We ran rev-vdW-DF2 on the band of the bend of CH bonded to two C and Hf (the 6th highest in wavenumber of 6 such; 3 modes per cell) at the reacting site before the step O-Hf(C5H5)(NMe2)(OH)* + H2O → O-Hf(C5H5)(OH)2* + HNMe2 (earlier: HfCp(NMe2)3 binds at O-H and loses NMe2 as HNMe2, then H2O replaces the grafted group's NMe2 with OH, releasing HNMe2) on OH-terminated α-cristobalite SiO2(101) with 4.9 single Si-OH groups per nm² (1.6 nm² supercell) (remark: such values missed their lab check in r2SCAN+rVV10) and found that its ω_harm (intensity-weighted mean) is 794 1/cm.